Q: What does DFT (r2SCAN) give for Ge₄S₂Se₃Sn [R3m] (remark: doubtful: it relaxed to a cell whose proportions differ from the given one's by over 8%; without LO-TO splitting)?
A: The highest zone-center phonon frequency is 270 cm⁻¹.

Q: What does hybrid DFT (HSE06) give for CLiN [Pnma] (remark: without LO-TO splitting)?
A: The highest zone-center phonon frequency is 2211 cm⁻¹.

Q: What does DFT (r2SCAN) give for Rb2PdH6 [Fm-3m] (+0.8% uniaxial strain along [110]) (remark: without LO-TO splitting)?
A: The highest zone-center phonon frequency is 1966 cm⁻¹.

Q: What does PET-OMAD-S (machine-learned potential) give for CdHg₂Te₅Zn₂ [R3m] (remark: without LO-TO splitting)?
A: The highest zone-center phonon frequency is 184 cm⁻¹.

Task: estimate the hybrid DFT (HSE06) result for Co₂GaY₂ [Immm] (remark: without LO-TO splitting).
Answer: highest zone-center phonon frequency 292 cm⁻¹

Task: estimate the hybrid DFT (HSE06) result for Fe4HfSi3 [P4/mmm] (remark: without LO-TO splitting).
Answer: highest zone-center phonon frequency 471 cm⁻¹

Q: What does HSE12s give for SiZn₂ [Fm3̄m] (+1% (001) biaxial strain) (remark: without LO-TO splitting)?
A: The highest zone-center phonon frequency is 224 cm⁻¹.

Q: What does PET-OMat-S (machine-learned potential) give for CoCu8 [I4/mmm] (remark: without LO-TO splitting)?
A: The highest zone-center phonon frequency is 229 cm⁻¹.

Task: estimate the DFT (r2SCAN) result for Bi₂GeO₅ [Cmc2₁] (+0.75% (100) biaxial strain) (remark: without LO-TO splitting).
Answer: highest zone-center phonon frequency 858 cm⁻¹

Q: What does DFT-LDA give for Al₄NPSb₂ [P4̄m2] (remark: without LO-TO splitting)?
A: The highest zone-center phonon frequency is 445 cm⁻¹.

Q: What does rVV10 give for O₃PdSe [P2₁/m] (-2.4% (001) biaxial strain) (remark: without LO-TO splitting)?
A: The highest zone-center phonon frequency is 699 cm⁻¹.

Task: estimate the hybrid DFT (HSE06) result for β-Ag₂CdI₄ [I4̄2m] (remark: without LO-TO splitting).
Answer: highest zone-center phonon frequency 139 cm⁻¹

Task: estimate the DFT (r2SCAN) result for B₂Ta [P6₃/mmc] (remark: without LO-TO splitting).
Answer: highest zone-center phonon frequency 885 cm⁻¹

Q: What does DFT (r2SCAN) give for In₂N₅Sc₂Y [Cm] (+3% (001) biaxial strain) (remark: without LO-TO splitting)?
A: The highest zone-center phonon frequency is 615 cm⁻¹.

Q: What does DFT-LDA give for NiSe2 [P-3m1] (remark: without LO-TO splitting)?
A: The highest zone-center phonon frequency is 275 cm⁻¹.

Task: estimate the hybrid DFT (HSE06) result for δ-AuSn [P6₃/mmc] (uniaxial strain ε = +1% along [112̄0]) (remark: doubtful: differences from other cells or methods may come from unequal k-meshes, smearings or other settings; without LO-TO splitting).
Answer: highest zone-center phonon frequency 159 cm⁻¹